Simulation summary

Calculations on the H-transfer step from adsorbed CH2CH2OH to the Ir(111) surface, CH2CH2OH* → CHCH2OH* + H* with optB88-vdW//rev-vdW-DF2 (remark: not checked against measurements) yield a ΔE_rxn (species adsorbed separately) of -0.04 eV.
Calculations on the reaction H2* → 2 H* on Ru(0001) precovered with 1.3 cymene per nm² (1.59 nm² cell, cymene: p-cymene) with r²SCAN+rVV10//rev-vdW-DF2 (remark: the same calculation in rev-vdW-DF2 missed its lab check on clean surfaces' barriers; the clean surface's cell may differ in width; the top lies below the separated reactants or products) yield a difference in gas-referenced transition-state energy between the covered and clean surfaces (covered − clean) of 0.03 eV.
Calculations on P42/nmc Hf0.5Zr0.5O2 containing 6.25 cation% Sn and non-compensating O vacancies on 1.56% of the O sublattice (σ = 0, single SQS configuration, Hf15Zr15Sn2O63) with r²SCAN+rVV10 (remark: not checked against measurements) yield an average high-frequency dielectric constant ε∞ of 4.98.
Calculations on an O atom (bonded to C, and to Cu of the surface) of intact adsorbed acetone on pristine Cu(111) (adsorbed at a surface density of 1.14 × 10¹⁴ per cm²) with RPBE ΔSCF on r²SCAN+rVV10 geometries yield an O 1s binding energy (referenced to the Fermi level, calibrated to one measured line) of 531.72 eV.
With r²SCAN with half a core hole, we obtain for the mean spectrum of 8 random O atoms in amorphous InGaZnO_x (In/Ga/Zn molar ratio 2/1/2) (defect-free, melt-quenched sample 4, broadened by 1 eV, energy scale aligned to the experimental peak of ZnO) (remark: not checked against measurements; a learned potential made the glass) an O K-edge absorption cross section at the 1st of 2 peaks of 1.02 Mb and a peak absorption cross section at the oxygen K edge (2nd peak out of 2) of 0.95 Mb.
Calculations on the gas-phase dissociative electron attachment e⁻ + CoCl2(py) → CoCl(py)⁻ + Cl (py: pyridine) with B2GP-PLYP-D3(BJ)//ωB97X-D3(BJ) (remark: not checked against measurements; a ground state's spin is unsure) yield a thermodynamic energy threshold E_thr at 0 K of 2.76 eV.
Calculations on single Mo atom on free-standing ML 1H-WS2 with a pair of nearest-neighbour vacant S columns with RPBE on r²SCAN+rVV10 geometries (remark: the same calculation in r2SCAN+rVV10 missed its lab check) yield a binding energy at the most stable site, relative to the free atom (positive = bound) of 3.66 eV, a saddle-point energy for passing through, measured from the free-atom limit of -1.22 eV, a relative energy of the deepest site (zero: adatom on pristine sheet) of -3.35 eV and an energy difference between the penetration transition state and an adatom on the pristine sheet, positive if the transition state is higher of -0.91 eV.
With RPBE//r²SCAN+rVV10, we obtain for the reaction Sc* + 3 F* + SiCl4(g) → Sc vacancy + ScF2Cl(g) + SiFCl3(g) at a top Sc atom (originally bonded to 6 F) on hexacoordinate site on the (100) face of ScF3 (1.62 nm² surface cell) (remark: r2SCAN+rVV10 missed its lab check on which materials etch; includes a rearrangement of the surface; the vacancy's form may be peculiar to r2SCAN+rVV10) an energy of the overall reaction per atom removed of 3.87 eV.
With r²SCAN+rVV10, we obtain for a short-circuited thin-film capacitor of (001)-oriented P4mm PbTiO3 contacted by the SrO planes of two SrRuO3(001) electrodes (film: 17 cation layers, termination: TiO2, biaxial strain: -1%, electrodes: SrRuO3 (cubic perovskite) strained to the film, model: abrupt single-domain) (remark: this method missed its lab check; sensitive to spin; carriers spilled into the film in r2SCAN+rVV10, so barriers and fields reflect a pinned band edge, not the interface; includes any change in the interface's bonding) a change in electron barrier height on polarisation reversal (pointing away from the electrode minus towards it) of 1.80 eV, an n-type Schottky barrier shift for P away from the electrode relative to P toward it, rescaled to a thick ferroelectric layer of 3.47 eV and an effective screening length λ_eff of 0.152 Å.
Calculations on a Ga atom (neighbours O at 1.83, 1.85, 1.86 and 1.86 Å; nearest metal Zn at 2.77 Å; 2.6 Å from the defect) at interstitial H (charge 0; as H on metal; nearest metals Zn at 1.7 Å, Ga at 2.1 Å, Ga at 2.6 Å, Ga at 2.7 Å and Ga at 3.1 Å) in amorphous InGaZnO_x (In/Ga/Zn molar ratio 1/4/1) with HSE06 on r²SCAN geometries (remark: a learned potential made the glass; this form is never the stable one in HSE06) yield a l = 0 component of the spin population in the atom's PAW augmentation sphere of -0.001 electrons, an on-site p spin magnetisation within the PAW radius of -0.003 electrons and a nd↑ − nd↓ in the atom's PAW sphere of 0.000 electrons.
Calculations on the isolated neutral Ga–Mo diatomic system (putative electronic ground state) with scalar-relativistic r²SCAN yield a highest occupied one-electron energy level at an internuclear separation of 0.3 Å of -3.66 eV, a highest occupied one-electron energy level at an internuclear separation of 0.35 Å of -3.55 eV, a highest occupied one-electron energy level at an internuclear separation of 0.4 Å of -3.98 eV, a highest occupied one-electron energy level at an internuclear separation of 0.45 Å of -4.02 eV, a highest occupied one-electron energy level at an internuclear separation of 0.5 Å of -4.48 eV and a highest occupied one-electron energy level at an internuclear separation of 0.6 Å of -4.15 eV.
With scalar-relativistic r²SCAN, we obtain for the isolated neutral Rh–Cs diatomic system (different orbitals for different spins, lowest state found) (remark: spin-contaminated, so the true ground state's may differ) a difference between the numbers of majority- and minority-spin electrons at 0.7 Å of 0.00 and a difference between the numbers of majority- and minority-spin electrons at 0.9 Å of 0.00.
Calculations on an O atom (neighbours Ga at 1.88 Å (which has 3 O), Ga at 1.89 Å (4 O), In at 2.19 Å (5 O); 2.31 Å from the defect) at an O vacancy holding one H (charge 0; as H on metal; the missing O was bonded to 1 In and 3 Ga; nearest metals Ga at 1.9 Å, Ga at 2.1 Å, In at 2.3 Å, Ga at 2.3 Å and In at 3.5 Å) in non-crystalline In-Ga oxide of metal composition In:Ga = 1:5 with r2SCAN (remark: not checked against measurements; a learned potential made the glass; it may ionize in a larger cell; this form is never the stable one in HSE06) yield an isotropic ¹⁷O hyperfine constant a_iso of -72.3 MHz, a smallest-magnitude principal value of the ¹⁷O hyperfine tensor of -63.9 MHz, an oxygen-17 principal hyperfine parameter A of intermediate magnitude of -64.3 MHz and a largest-magnitude principal component of the oxygen-17 hyperfine interaction of -88.8 MHz.
Calculations on gaseous LaC12H42N3Si6 in the saturated vapor over solid La2(C4H14NSi2)6 (C4H14NSi2 has SMILES C[SiH](C)[N-][SiH](C)C) (crystalline molecular solid, P-1 symmetry, primitive-cell Z = 2) with r²SCAN+rVV10//rev-vdW-DF2 (remark: the same calculation in rev-vdW-DF2 missed its lab check on differences between like compounds; melting and decomposition are ignored) yield a molar fraction at a saturation vapour pressure of 1 Torr of 1.
With PBE0-D3(BJ)//ωB97X-D3(BJ), we obtain for the gas-phase dissociative ionization e⁻ + Ni(MeCp)F → Ni(MeCp) + F⁺ + 2 e⁻ (remark: not checked against measurements) a thermodynamic energy threshold E_thr at 0 K of 22.66 eV.
With HISS + transition-state theory with r²SCAN prefactors, we obtain for interstitial H in amorphous Ga-Zn oxide (Ga:Zn = 2:1) (168-atom sample no. 8) (remark: a learned potential made the glass; the activation energy is too high, to judge by measurements) an effective activation energy of defect diffusion, charge state +1, 100 to 400 °C of 1.45 eV and a log₁₀(D₀ / cm² s⁻¹) for charge state +1, 100–400 °C of -0.9.
Calculations on the etch step (*Si)Si(OH)3 + HF(g) → *SiH + SiF(OH)3(g) (HF breaking the last Si-Si back bond) on Si(111), with one H on each top Si atom (1.15 nm² cell) with RPBE//r²SCAN+rVV10 (remark: r2SCAN+rVV10 missed its lab check on barriers) yield an activation barrier relative to the adsorbed reactants of 1.65 eV, an energy of the transition state with respect to the infinitely separated reactants of 1.37 eV and a ΔE‡_rev (adsorbed products → TS) of 2.73 eV.
Calculations on the reaction Ti(acac)3* + F* + Hacac(g) → Ti(acac)4* + HF(g) at a top Ti atom (originally bonded to 4 O and 2 F) on anatase TiO2(101) fluorinated to 10.3 F per nm² (1.16 nm² surface cell) with ωB97M-V//r²SCAN+rVV10 (remark: not checked against measurements; a state may be metastable; crowded by its periodic images) yield a ligand uptake energy (negative = exothermic) of 0.67 eV.
With optB88-vdW//r²SCAN+rVV10, we obtain for the reaction O-H* + butanal → O-(butanal·H)* on amorphous WO3 with 4.1 OH per nm² (a model of tungsten's native oxide) (1.46 nm² cell) (remark: r2SCAN+rVV10 missed its lab check on barriers; one patch of a glass that a learned potential made) an activation energy from the adsorbed state of 0.60 eV and an energy of the transition state with respect to the separated reactants of -0.58 eV.
Calculations on the reaction O-[C4H12NSi]* + Hf(MeCp)2Me(OMe) → O-Hf(MeCp)2(OMe)* + [C4H12NSi]Me (Hf(MeCp)2Me(OMe) = methoxo(methyl)bis(methylcyclopentadienyl)hafnium) at a full inhibitor layer of bis(dimethylamino)dimethylsilane (bound by SiMe2(NMe2)2 + H* → SiC4H12N* + C2H7N; 1.7 per nm²) on amorphous HfO2 with 6.7 OH per nm² (1.19 nm² cell, gas at 10 Pa) with transition-state theory on optB88-vdW//r²SCAN+rVV10 (remark: not checked against measurements; from a constrained structure, not a true saddle; one patch of a glass that a learned potential made; other bonds change too; the final products' energy is unknown; with estimated vibrations) yield a log₁₀ of the net reaction rate per surface site (s⁻¹) at 150 °C, side reactions ignored of -39.8, a log₁₀ of the net reaction rate per surface site (s⁻¹) at 250 °C, side reactions ignored of -33.0 and a log₁₀ of the net reaction rate per surface site (s⁻¹) at 350 °C, side reactions ignored of -28.3.
With r2SCAN, we obtain for interstitial Pt in β-Si3N4 in P63/m (charge -2) (remark: such values missed their lab check) a N 1s binding-energy shift from the defect-free crystal in the initial-state approximation (average of 3 atoms 2.7 Å from the defect center) of -0.90 eV, a N 1s binding-energy shift from the defect-free crystal in the initial-state approximation (average of 6 atoms 3.0 Å from the defect center) of -1.06 eV and a N 1s binding-energy shift from the defect-free crystal in the initial-state approximation (average of 2 atoms 4.3 Å from the defect center) of -1.04 eV.
With PBEsol (partly with r²SCAN force constants) + T-matrix and Boltzmann transport, we obtain for Ta on Al's site in alpha-Al2O3 in R-3c (charge +2, no free-carrier scattering, 1e20 defects/cm³, averaged over directions) (remark: the same calculation in r2SCAN missed its lab check on dopants that give free carriers; the defect's scattering is probably a little low; may not be converged in the phonon mesh) a phonon thermal conductivity kph at 300 K for a Casimir length of 20 nm of 10.1 W/mK, a phonon thermal conductivity kph at 300 K for a Casimir length of 100 nm of 14.8 W/mK and a phonon thermal conductivity kph at 300 K for a Casimir length of 1000 nm of 20.0 W/mK.
Calculations on the gas-phase reaction TaH2⁻ → TaH + H⁻ with ωB97M-V//ωB97X-D3(BJ) (remark: not checked against measurements; a ground state's spin is unsure) yield a dissociation energy at 0 K of 2.87 eV.
With r²SCAN-D4/SMD//B3LYP-D4, we obtain for the breaking of the silicon-silicon bond in Si(OH)3-SiH3 (a molecular model of silicon) by the NH2O⁻ ion in water (3 additional explicit water molecules, 1 M etchant, associative mechanism) (remark: this method missed its lab check) a reactant-complex free energy at 25 °C, referenced to the free reactants of -35.6 kJ mol⁻¹, a first transition-state free energy referenced to the reactants at infinite separation (silicon–oxygen bond formation, 25 °C) of 5.9 kJ mol⁻¹, a Gibbs free energy of the first intermediate (adduct) relative to the separated reactants at 25 °C of -2.6 kJ mol⁻¹, a Gibbs energy change from the separated reactants to transition state 2 (Si–Si bond scission) at 25 °C of 19.2 kJ mol⁻¹, a Gibbs free energy change at 25 °C from the separated reactants to the second intermediate, with the bond broken and a new group bonded to the central atom of -17.7 kJ mol⁻¹ and a free energy of the third activated complex (H transfer) relative to the sum of the individual reactant free energies at 25 °C of -25.5 kJ mol⁻¹.